At the PET-OMAD-S (machine-learned potential) level, Nb2C (P-3m1) shows a mean atomic volume of 13.8 Å^3/atom.
According to SevenNet-0 (machine-learned potential), RhCuAl2 (P4/mmm) (remark: doubtful: it relaxed to a cell whose proportions differ from the given one's by over 8%) has a mean atomic volume of 13.5 Å^3/atom.